Computed values

When BaIrSi2 in C2221 is calculated with DFT-r2SCAN, the Bader partial charge averaged over Ba sites is 1.20 e, the Bader partial charge averaged over Ir sites is -1.79 e and the Bader partial charge averaged over Si sites is 0.29 e. We ran DFT-r2SCAN on Pd3Au4Zn4 in Immm and found that its Bader partial charge averaged over Pd sites is -0.31 e, its Bader partial charge averaged over Au sites is -0.35 e and its Bader partial charge averaged over Zn sites is 0.58 e. When PdPtBi4 in P2_1/c is calculated with r2SCAN+rVV10, the Bader partial charge averaged over Pd sites is -0.52 e, the Bader partial charge averaged over Pt sites is -0.86 e and the Bader partial charge averaged over Bi sites is 0.34 e. When CrIrSbO6 in P4_2nm is calculated with r2SCAN+U, the Bader partial charge averaged over Cr sites is 1.95 e, the Bader partial charge averaged over Ir sites is 1.86 e, the Bader partial charge averaged over Sb sites is 3.05 e and the Bader partial charge averaged over O sites is -1.14 e.